When In on Sn's site next to Sb on Sn's site in rutile SnO2 [P42/mnm] (charge +1, spin 1/2, about Cs symmetry, nucleus: Sn with 6 O at 2.05 to 2.08 Å, 4.77 Å from the atom with the most spin, mean of 2 alike) is calculated with PBEsol on HSE06 geometries (remark: the isotropic part lacks core polarization), the ¹¹⁹Sn isotropic hyperfine parameter is 25.7 MHz and the A_dip(¹¹⁹Sn) (A∥ = A_iso + 2A_dip) is -0.17 MHz. We ran DFT-HSE06 on the Sn–vacancy pair (V_C–Sn_C) in C [Fd-3m] (charge -1, spin 1/2, about C2h symmetry, nucleus: Sn with 6 C at 2.08 to 2.09 Å, part of the defect, 2.09 Å from the atom with the most spin) (remark: the isotropic part lacks core polarization) and found that its ¹¹⁹Sn isotropic hyperfine parameter is 996 MHz and its A_dip(¹¹⁹Sn) (A∥ = A_iso + 2A_dip) is -17.2 MHz.